First-principles data

the gas-phase dissociative ionization e⁻ + P(CF3) → P + CF3⁺ + 2 e⁻ by CCSD(T)//ωB97X-D3(BJ) (remark: not checked against measurements) → 0 K thermochemical threshold energy 11.58 eV